Computed values

With PET-OMat-S (machine-learned potential), we obtain for orthorhombic Mg₂BaSe₂S (#44) a V/N of 25.8 A^3/atom.